Simulation summary

monoclinic Ba2Ag2Zn3 [No. 12]
functional: DFT (r2SCAN)
ħω_p: 3.44 eV
Fermi-surface rms average of v_F: 4.44 ×10⁵ m/s
ρ·λ: 20.8 ×10⁻¹⁶ Ω m²
minimum plasma energy ħω_p: 2.27 eV
maximum plasma frequency: 3.93 eV
product of resistivity and electron mean free path along the most favourable axis: 16.5 ×10⁻¹⁶ Ω m²

monoclinic Y3CuSe6 [No. 11]
functional: DFT (r2SCAN)
m*_DOS (electrons): 0.93 mₑ
CB effective density of states at 300 K: 2.2e+19 per cm³
energy difference between the first and second conduction bands: 0.03 eV
m_h*: 0.91 mₑ
valence band DOS mass: 1.8 mₑ
effective valence band density of states (300 K): 6e+19 per cm³

La2PdAg3Sn4 [P-4m2]
functional: DFT (r2SCAN)
zz component of the La electric-field-gradient tensor in its principal axis system: 3.56 ×10²¹ V/m²
EFG asymmetry parameter η at the La site: 0.30
La quadrupolar coupling constant C_Q (absolute value): 17.7 MHz
highest La NQR frequency: 3.76 MHz
zz component of the Pd electric-field-gradient tensor in its principal axis system: -1.39 ×10²¹ V/m²
EFG asymmetry parameter η at the Pd site: 0.00

hexagonal ZrRh6Ge4 [No. 187]
functional: DFT (r2SCAN)
average Bader volume per Zr atom: 14.8 Å^3
average Bader volume per Rh atom: 16.5 Å^3
average Bader volume per Ge atom: 12.9 Å^3